Crystal & Space group & Functional & Result \\
\hline
Ba$_3$CaPa$_2$O$_9$ & P$\bar{3}$m1, no. 164 & r2SCAN & in-plane (ab) electron effective mass 17 m0; electron effective mass along the c axis 8.3 m0 \\
β-ThAs$_2$ & - & r2SCAN & number of electrons in occupied 6d states per Th atom 2.6; number of electrons in occupied 5f states per Th atom 0.6; occupied Th 5f band centre relative to E$_F$ -1.31 eV; number of electrons in occupied 4s states per As atom 1.6; occupied As 4s band centre relative to E$_F$ -10.08 eV; number of electrons in occupied 4p states per As atom 3.4 \\
ZrTiAs & I4/mmm, no. 139 & r2SCAN & reflectance at a wavelength of 450 nm 50 %; reflectance at a wavelength of 550 nm 50 %; reflectance at a wavelength of 633 nm 52 %; reflectance at a wavelength of 650 nm 53 % \\
LiSr$_3$Be$_3$(BO$_3$)$_3$F$_4$ & R3m, no. 160 & r2SCAN & hydrostatic pressure coefficient of the energy gap 107 meV/GPa; calculated volume deformation potential of the band gap a$_V$ -7.59 eV; calculated dE_g^dir/d ln V -7.80 eV; bulk modulus (K) 70.9 GPa \\
Sr$_2$PtRuO$_6$ & C2/m, no. 12 & r2SCAN & average Bader charge of Sr 1.62 e; average Bader charge of Pt 1.13 e; average Bader charge of Ru 2.11 e; average Bader charge of O -1.08 e \\
Ba2Pd4GaGe3 & P-4m2 & r2SCAN & ε$_1$ at 633 nm -9.6; imaginary dielectric function ε$_2$(633 nm) 11 \\
MgCo$_2$Sn$_4$ & R$\bar{3}$m, no. 166 & r2SCAN & shear elastic modulus 44.3 GPa; Young's modulus E 113 GPa; ν 0.27; volumetric mass density 7.25 g/cc; bulk modulus (K) 83.1 GPa; universal anisotropy factor A$_U$ 0.22 \\
TaPt$_3$ & P6$_3$/mmc, no. 194 & r2SCAN & reflectance at a wavelength of 450 nm 57 %; reflectance at a wavelength of 550 nm 51 %; reflectance at a wavelength of 633 nm 53 %; reflectance at a wavelength of 650 nm 55 % \\